Computed values

| Crystal | Case | Functional | Ionization potential [eV] |
|---|---|---|---|
| Bi$_{2}$S$_{3}$ (bismuth sulfide) | freestanding sheet, 2L, parallel orientation, S eclipsing S | PBE+D3(BJ) | 6.3 |
| CuI (copper(I) iodide) | freestanding sheet, bilayer, one layer rotated by 180°, I directly above I | r²SCAN+D3(BJ) | 4.9 |